| Crystal | Space group | Case | Method | Calculated band gap [eV] |
|---|---|---|---|---|
| NaBaAgSnSe4 | I-4 | (100) surface, 14.8 Å film | hybrid DFT (HSE06) | 2.09 |
| InScSi2O7 | No. 74 | - | DFT (r2SCAN) | 3.46 |
| PbCdK2O4 | No. 10 | - | DD-r2SCANH | 2.86 |
| MnLi2TeO6 | No. 5 | (100) slab, 9.5 Å thin film | DFT (r2SCAN) | 1.20 |
| GaTi4GeN2 | No. 187 | (11-20) slab, 6.0 Å thin film | vdW-DF3-opt1 | 0.00 |
| CuAgScY | - | film, in (110) orientation,, ~10 Å thick, outermost Y replaced by La | HSE12 | 0.00 |
| Bi2CdBa2 | No. 36 | (100) slab, 5.0 Å thin film | HSEsol | 1.35 |
| Pd4Cu2TiY | No. 25 | - | HSE12s | 0.00 |